When tetragonal NiIr in P4/mmm is calculated with DFT (r2SCAN), the per-atom electron population of the occupied Ni(3d) states is 8.7, the occupied Ni 3d band center relative to the Fermi level is -2.27 eV, the per-atom electron population of the occupied Ir(5d) states is 8.0 and the occupied Ir 5d band center relative to the Fermi level is -3.59 eV.
When monoclinic LaAgC in C2/m is calculated with DFT (r2SCAN), the per-atom electron population of the occupied C(2p) states is 3.0 and the occupied C 2p band center relative to the Fermi level is -4.26 eV.
We ran DFT (r2SCAN) on monoclinic AgGa₂VO₆ in C2/c and found that its per-atom electron population of the occupied Ag(4d) states is 9.9, its DOS-weighted average of E − E_VBM over occupied Ag 4d states is -1.46 eV, its per-atom electron population of the occupied Ga(4s) states is 0.5, its DOS-weighted average of E − E_VBM over occupied Ga 4s states is -6.21 eV, its per-atom electron population of the occupied Ga(4p) states is 0.7 and its DOS-weighted average of E − E_VBM over occupied Ga 4p states is -4.05 eV.
When monoclinic CsCu₂TcBr₈ in C2/m is calculated with r2SCAN+U+rVV10, the per-atom electron population of the occupied Br(4p) states is 5.4 and the DOS-weighted average of E − E_VBM over occupied Br 4p states is -2.44 eV.
We ran DFT (r2SCAN) on rhombohedral YHfP₂ in R3̄m and found that its per-atom electron population of the occupied Y(4d) states is 2.1, its per-atom electron population of the occupied Hf(5d) states is 2.9, its per-atom electron population of the occupied P(3p) states is 3.9 and its occupied P 3p band center relative to the Fermi level is -3.74 eV.
When orthorhombic NiPS in Pmn2₁ is calculated with DFT (r2SCAN), the per-atom electron population of the occupied Ni(3d) states is 8.7, the occupied Ni 3d band center relative to the Fermi level is -3.10 eV, the per-atom electron population of the occupied P(3p) states is 3.4, the occupied P 3p band center relative to the Fermi level is -4.75 eV, the per-atom electron population of the occupied S(3p) states is 4.5 and the occupied S 3p band center relative to the Fermi level is -4.97 eV.
We ran DFT (r2SCAN) on hexagonal K₃Ta₃O₆(BO₃)₂ in P6̄2m and found that its per-atom electron population of the occupied K(3p) states is 6.0, its DOS-weighted average of E − E_VBM over occupied K 3p states is -11.40 eV, its per-atom electron population of the occupied Ta(5d) states is 2.3, its DOS-weighted average of E − E_VBM over occupied Ta 5d states is -3.72 eV, its per-atom electron population of the occupied B(2p) states is 1.1 and its DOS-weighted average of E − E_VBM over occupied B 2p states is -4.47 eV.
We ran DFT (r2SCAN) on rhombohedral CaPd₄InSn₂ in R3̄m and found that its per-atom electron population of the occupied Pd(4d) states is 9.4, its occupied Pd 4d band center relative to the Fermi level is -3.27 eV, its per-atom electron population of the occupied In(5s) states is 1.0, its occupied In 5s band center relative to the Fermi level is -6.86 eV, its per-atom electron population of the occupied In(5p) states is 2.0 and its occupied In 5p band center relative to the Fermi level is -4.19 eV.
We ran r2SCAN+rVV10 on La4SeBr5 in C2/m and found that its per-atom electron population of the occupied La(5d) states is 2.1, its occupied La 5d band center relative to the Fermi level is -3.10 eV, its per-atom electron population of the occupied La(4f) states is 0.2, its occupied La 4f band center relative to the Fermi level is -2.61 eV, its per-atom electron population of the occupied Se(4p) states is 4.1 and its occupied Se 4p band center relative to the Fermi level is -4.76 eV.
We ran r2SCAN+rVV10 on AgHgCl in Pmn21 and found that its per-atom electron population of the occupied Ag(4d) states is 9.9, its DOS-weighted average of E − E_VBM over occupied Ag 4d states is -3.92 eV, its per-atom electron population of the occupied Hg(5d) states is 10, its DOS-weighted average of E − E_VBM over occupied Hg 5d states is -6.83 eV, its per-atom electron population of the occupied Cl(3p) states is 5.6 and its DOS-weighted average of E − E_VBM over occupied Cl 3p states is -3.62 eV.
When TlInThCl6 in P-31c is calculated with r2SCAN+rVV10, the per-atom electron population of the occupied Th(6d) states is 2.0, the per-atom electron population of the occupied Th(5f) states is 0.6, the DOS-weighted average of E − E_VBM over occupied Th 5f states is -2.08 eV, the per-atom electron population of the occupied Cl(3p) states is 5.4 and the DOS-weighted average of E − E_VBM over occupied Cl 3p states is -2.40 eV.
When rhombohedral Sc₄Ni₂PtZn in R3̄m is calculated with DFT (r2SCAN), the per-atom electron population of the occupied Zn(3d) states is 9.9 and the occupied Zn 3d band center relative to the Fermi level is -7.47 eV.
We ran DFT (r2SCAN) on tetragonal Rb₃Pa₂H₂O₅ in I4/mmm and found that its per-atom electron population of the occupied Rb(4p) states is 5.9, its occupied Rb 4p band center relative to the Fermi level is -13.05 eV, its per-atom electron population of the occupied Pa(6d) states is 1.6, its occupied Pa 6d band center relative to the Fermi level is -5.83 eV, its per-atom electron population of the occupied Pa(5f) states is 1.7 and its occupied Pa 5f band center relative to the Fermi level is -3.33 eV.
We ran DFT (r2SCAN) on monoclinic La₄TiO₄Se₄ in C2/m and found that its per-atom electron population of the occupied O(2p) states is 4.7, its DOS-weighted average of E − E_VBM over occupied O 2p states is -3.32 eV, its per-atom electron population of the occupied Se(4p) states is 4.7 and its DOS-weighted average of E − E_VBM over occupied Se 4p states is -1.48 eV.
When tetragonal Mg₂ZrNi in P4mm is calculated with DFT (r2SCAN), the per-atom electron population of the occupied Zr(4d) states is 3.4, the occupied Zr 4d band center relative to the Fermi level is -1.96 eV, the per-atom electron population of the occupied Ni(3d) states is 8.9 and the occupied Ni 3d band center relative to the Fermi level is -2.10 eV.
We ran r2SCAN+rVV10 on orthorhombic Tl₅SeBr₂F in Cmc2₁ and found that its per-atom electron population of the occupied Tl(6s) states is 1.8, its DOS-weighted average of E − E_VBM over occupied Tl 6s states is -4.54 eV, its per-atom electron population of the occupied Tl(6p) states is 0.8, its DOS-weighted average of E − E_VBM over occupied Tl 6p states is -3.15 eV, its per-atom electron population of the occupied Se(4p) states is 4.5 and its DOS-weighted average of E − E_VBM over occupied Se 4p states is -1.58 eV.